Simulation summary

SrHgBe$_{2}$F$_{8}$ (C2/m)
functional: r²SCAN
electron effective mass perpendicular to the bc plane: 0.96 m_e
electron effective mass along b: 1.0 m_e
m$_{e}$* along c: 1.7 m_e